First-principles data

Sc2NiPtGa4 (space group Amm2); DFT (r2SCAN) (remark: metallic, and in good metals electrons carry most of the heat); Pugh's ratio B/G 1.98; longitudinal speed of sound 5.10 km/s; shear wave velocity 2.80 km/s; Debye-averaged speed of sound 3.12 km/s; Debye temperature (ΘD) 368 K; amorphous limit of the lattice thermal conductivity 0.93 W/(m·K)